Task: estimate the HSE06 hybrid DFT result for U2N2Te (I4/mmm).
Answer: largest local magnetic moment (spin contribution) 1.537 Bohr magnetons